Mn diffusion along the Σ17 (410)[001] symmetric tilt grain boundary in fcc Cu was studied in RPBE (remark: the same calculation in r2SCAN missed its lab check), where its energy of the segregated solute minus that at its most stable site in bulk Cu equals -0.38 eV.